| Formula | Case | Method | Remark | ¹⁷O NMR quadrupolar coupling parameter C_Q [MHz] | Asymmetry ηQ of the quadrupole coupling tensor |
|---|---|---|---|---|---|
| amorphous indium-zinc oxide (1:2 In:Zn) | O atom (bonded to 1 In and 3 Zn; 3.80 Å from the defect) at interstitial H (charge -1; as a hydroxyl; nearest metals Zn at 2.4 Å, In at 2.5 Å, Zn at 2.6 Å, In at 2.7 Å and Zn at 2.7 Å) | DFT (r2SCAN) | such values missed their lab check; a learned potential made the glass; it may ionize in a larger cell; metals trap two of the electrons, and in HSE06 such forms are almost never as stable as charge +1 | 1.36 | 0.86 |